Computed values

At the r2SCAN+rVV10 level, I-42d CuInSe2(110) deposited on P-4m2 InGaP2(112) [zincblende (110)], fit 2 (remark: not checked against measurements) shows a valence offset (film less substrate) of 0.45 eV and a conduction offset (film less substrate) of -0.92 eV. According to r2SCAN+rVV10, a Cmcm TiSi2(010)/I4/mmm SrO2(001) stack (remark: this method failed a lab check: work of separation) has a work of separation of 4.53 J/m².